Task: estimate the optB86b-vdW result for a 3-layer stack of H-MoTe2 in AbA BcB AbA stacking (sites lettered from the bottom, anions in capitals) (remark: not checked against measurements).
Answer: absolute VBM position (referenced to the vacuum above) -4.946 eV and CBM energy referenced to the top-surface vacuum level -4.029 eV

Task: estimate the optB86b-vdW result for a parallel-stacked MoSe2-on-WSe2 heterobilayer in the AbA CaC configuration (sites lettered from the bottom, anions in capitals, strained to a common lattice) (remark: not checked against measurements).
Answer: absolute VBM position (referenced to the vacuum above) -5.244 eV and CBM energy referenced to the top-surface vacuum level -4.008 eV

Q: What does optB86b-vdW give for a rhombohedral-stacked WS2 bilayer in the AbA BcB configuration (under a vertical pressure of 1 GPa, sites lettered from the bottom, anions in capitals) (remark: not checked against measurements)?
A: The absolute VBM position (referenced to the vacuum above) is -5.482 eV and the CBM energy referenced to the top-surface vacuum level is -4.115 eV.

Task: estimate the LDA result for the NbOI2 monolayer (NbOI2 structure type) (at -4% biaxial strain, relaxed from a polar start) (remark: not checked against measurements; it has no polar well).
Answer: absolute VBM position (referenced to the vacuum above) -5.007 eV and CBM energy referenced to the top-surface vacuum level -4.708 eV

Task: estimate the rev-vdW-DF2 result for a 5-layer stack of WSe2 in AbA BcB CbC BcB CaC stacking (sites lettered from the bottom, anions in capitals) (remark: not checked against measurements).
Answer: absolute VBM position (referenced to the vacuum above) -5.144 eV and CBM energy referenced to the top-surface vacuum level -4.105 eV

Q: What does HSE06 on r2SCAN+rVV10 geometries give for bilayer PtS2 stacked AbC AcB with one layer rotated in plane by 180° (under a vertical pressure of 1 GPa, sites lettered from the bottom, anions in capitals) (remark: not checked against measurements)?
A: The VB maximum position w.r.t. the vacuum above the slab (at 0.23 of the Γ→K segment) is -6.320 eV, the layer-resolved VBM weight (layer 1, numbered bottom to top) is 54 %, the layer-resolved VBM weight (layer 2, numbered bottom to top) is 46 %, the conduction band minimum (CBM) relative to the top-side vacuum level, at 0.50 of the way from Γ to M is -4.480 eV, the projected weight of the lowest-energy conduction band state on layer 1 from the bottom is 41 % and the projected weight of the lowest-energy conduction band state on layer 2 from the bottom is 59 %.

Task: estimate the r2SCAN+rVV10 result for an α-In2Se3-type monolayer of In2Se3 (at +4% biaxial strain, relaxed from a polar start, fourfold metal below and sixfold above) (remark: not checked against measurements).
Answer: VBM with respect to the top-side vacuum level (at 0.41 of the way from Γ to M) -6.880 eV and conduction band minimum at Γ relative to the top vacuum level -5.878 eV

Q: What does r2SCAN+rVV10 give for single-layer MoS2 on top of polar single-layer α-In2Se3 (√7×√7 on 2×2 cells, rotated by 19°, the polar layer strained to fit, the polar layer's dipole towards MoS2, which lies on its fourfold side) (remark: not checked against measurements)?
A: The valence band maximum relative to the vacuum above (at 0.82 of the way from Γ to M in the supercell's folded zone) is -5.655 eV, the layer-resolved VBM weight (layer 1, numbered bottom to top) is 100 %, the layer-resolved VBM weight (layer 2, numbered bottom to top) is 0.00 %, the CBM at Γ of the folded supercell Brillouin zone, referenced to the top vacuum level is -4.574 eV, the projected weight of the lowest-energy conduction band state on layer 1 from the bottom is 93 % and the projected weight of the lowest-energy conduction band state on layer 2 from the bottom is 7 %.

Task: estimate the rev-vdW-DF2 with spin-orbit coupling result for AbA/BaB/AcA/CaC-stacked 4-layer MoS2 (sites lettered from the bottom, anions in capitals) (remark: not checked against measurements).
Answer: VBM at Γ relative to the vacuum level above -5.583 eV, layer-resolved VBM weight (layer 1, numbered bottom to top) 6 %, layer-resolved VBM weight (layer 2, numbered bottom to top) 33 %, layer-resolved VBM weight (layer 3, numbered bottom to top) 48 %, layer-resolved VBM weight (layer 4, numbered bottom to top) 14 % and conduction band edge at a fraction 0.53 of the path from Γ to K with respect to the vacuum level above the slab -4.625 eV

Q: What does optB86b-vdW give for an antiparallel HfSe2/ZrSe2 heterobilayer with AbC AcB stacking (HfSe2 on top) (sites lettered from the bottom, anions in capitals, strained to a common lattice) (remark: not checked against measurements)?
A: The absolute VBM position (referenced to the vacuum above) is -5.542 eV and the CBM energy referenced to the top-surface vacuum level is -5.205 eV.

Q: What does rev-vdW-DF2 with spin-orbit coupling give for a stack of α-In2Se3-type In2S3 (fourfold side down), α-In2Se3-type In2S3 (fourfold side up) and α-In2Se3-type In2S3 (fourfold side up) (bottom to top) in AbBcA BaCcB CbAaC stacking (sites lettered from the bottom, anions in capitals) (remark: not checked against measurements; rough, as the gap is nearly or fully closed)?
A: The VB maximum position w.r.t. the vacuum above the slab (at 0.41 of the Γ→K segment) is -4.573 eV, the layer-resolved VBM weight (layer 1, numbered bottom to top) is 47 %, the layer-resolved VBM weight (layer 2, numbered bottom to top) is 53 %, the layer-resolved VBM weight (layer 3, numbered bottom to top) is 0.00 %, the conduction band minimum at Γ relative to the top vacuum level is -4.628 eV and the projected weight of the lowest-energy conduction band state on layer 1 from the bottom is 2 %.

Q: What does r2SCAN+rVV10 give for a 4-layer stack of BN in Ab Bc Cb Ba stacking (sites lettered from the bottom, anions in capitals) (remark: not checked against measurements)?
A: The E_v(K) vs. top-surface vacuum level is -5.853 eV, the layer-resolved VBM weight (layer 1, numbered bottom to top) is 100 %, the layer-resolved VBM weight (layer 2, numbered bottom to top) is 0.00 %, the layer-resolved VBM weight (layer 3, numbered bottom to top) is 0.00 %, the layer-resolved VBM weight (layer 4, numbered bottom to top) is 0.00 % and the M-point conduction-band minimum (CBM) measured from the upper-surface vacuum level is -1.080 eV.

Q: What does rev-vdW-DF2 with spin-orbit coupling give for a bilayer of WSSe (Se-W-S from the bottom) on MoSSe (Se-Mo-S from the bottom) in AbA CaC stacking (sites lettered from the bottom, anions in capitals, strained to a common lattice) (remark: not checked against measurements)?
A: The E_v(K) vs. top-surface vacuum level is -5.797 eV, the layer-resolved VBM weight (layer 1, numbered bottom to top) is 0.00 %, the layer-resolved VBM weight (layer 2, numbered bottom to top) is 100 %, the E_CBM(K) − E_vac (top side) is -5.142 eV, the projected weight of the lowest-energy conduction band state on layer 1 from the bottom is 100 % and the projected weight of the lowest-energy conduction band state on layer 2 from the bottom is 0.00 %.

Q: What does rev-vdW-DF2 give for a 3-layer MoSe2 slab with the stacking sequence AbA BcB AbA (sites lettered from the bottom, anions in capitals) (remark: not checked against measurements)?
A: The absolute VBM position (referenced to the vacuum above) is -5.233 eV and the CBM energy referenced to the top-surface vacuum level is -4.219 eV.

Q: What does PBEsol with spin-orbit coupling give for a single layer of Ga2S3 adopting an α-In2Se3-type lattice (at +1% biaxial strain, relaxed from a polar start, fourfold metal below and sixfold above) (remark: not checked against measurements)?
A: The VBM with respect to the top-side vacuum level (at 0.31 of the way from Γ to M) is -6.848 eV and the conduction band minimum at Γ relative to the top vacuum level is -5.187 eV.

Q: What does optB86b-vdW give for a Janus MoSSe monolayer (S-Mo-Se, Se facing up) on a single WSe2 layer in AbA CbC registry (sites lettered from the bottom, anions in capitals, strained to a common lattice) (remark: not checked against measurements)?
A: The absolute VBM position (referenced to the vacuum above) is -4.635 eV and the CBM energy referenced to the top-surface vacuum level is -3.961 eV.

Task: estimate the optB86b-vdW result for a parallel bilayer of ZrSe2 on GaSe in AbbA CaB stacking (sites lettered from the bottom, anions in capitals, strained to a common lattice) (remark: not checked against measurements).
Answer: absolute VBM position (referenced to the vacuum above) -5.716 eV and CBM energy referenced to the top-surface vacuum level -5.312 eV

Task: estimate the rev-vdW-DF2 result for a bilayer of MoSSe (S-Mo-Se from the bottom) in AbA CaC stacking (sites lettered from the bottom, anions in capitals) (remark: not checked against measurements).
Answer: absolute VBM position (referenced to the vacuum above) -4.694 eV and CBM energy referenced to the top-surface vacuum level -3.847 eV

Q: What does rev-vdW-DF2 with spin-orbit coupling give for a parallel-aligned InSe homobilayer with AbbA-BccB stacking order (under a vertical pressure of 1 GPa, sites lettered from the bottom, anions in capitals) (remark: not checked against measurements)?
A: The VB maximum position w.r.t. the vacuum above the slab (at 0.19 of the Γ→K segment) is -5.754 eV, the layer-resolved VBM weight (layer 1, numbered bottom to top) is 50 %, the layer-resolved VBM weight (layer 2, numbered bottom to top) is 50 %, the conduction band minimum at Γ relative to the top vacuum level is -4.886 eV, the projected weight of the lowest-energy conduction band state on layer 1 from the bottom is 47 % and the projected weight of the lowest-energy conduction band state on layer 2 from the bottom is 53 %.

Task: estimate the r2SCAN+rVV10 result for a stack of MoS2, MoS2 and WS2 (bottom to top) in AbA BaB AcA stacking (sites lettered from the bottom, anions in capitals, strained to a common lattice) (remark: not checked against measurements).
Answer: VBM at Γ relative to the vacuum level above -5.556 eV, layer-resolved VBM weight (layer 1, numbered bottom to top) 10 %, layer-resolved VBM weight (layer 2, numbered bottom to top) 48 %, layer-resolved VBM weight (layer 3, numbered bottom to top) 41 %, E_CBM(K) − E_vac (top side) -4.413 eV and projected weight of the lowest-energy conduction band state on layer 1 from the bottom 0.00 %